First-principles data

ordered Hf0.5Zr0.5PdCuAl in P-4m2, Si_Al (site 1 of 2), 1 in 8 by r2SCAN meta-GGA -> mean density of states in a window of roughly ±0.4 eV centred on E_F 0.337 states/eV per atom
BaCaSb in P4/nmm by AM05 -> mean density of states in a window of roughly ±0.4 eV centred on E_F 1.183 states/eV per atom
Ag9Al16Cu9In2 in Cm, far pair by HSE06 hybrid DFT -> mean density of states in a window of roughly ±0.4 eV centred on E_F 0.249 states/eV per atom
La2PtSi2 in C2/m, neutral V_Pt, 30-atom cell by r2SCAN meta-GGA -> mean density of states in a window of roughly ±0.4 eV centred on E_F 0.617 states/eV per atom
MnCo3PtNi3 in Pmm2 by vdW-DF2 -> mean density of states in a window of roughly ±0.4 eV centred on E_F 1.436 states/eV per atom, spin polarisation in the vicinity of the Fermi level -14.69 %, maximum spin magnetic moment on a single atom 2.607 Bohr magnetons
InSnZn in F-43m, Al_Zn, 1 in 8 by HISS -> mean density of states in a window of roughly ±0.4 eV centred on E_F 0.386 states/eV per atom
Nb3Rh in Pm-3n, Cd_Rh, 12.5% Cd by r2SCAN meta-GGA -> mean density of states in a window of roughly ±0.4 eV centred on E_F 0.877 states/eV per atom
Al2Cu9Sc in C2/m, neutral V_Al, 36-atom cell by r2SCAN meta-GGA -> mean density of states in a window of roughly ±0.4 eV centred on E_F 0.437 states/eV per atom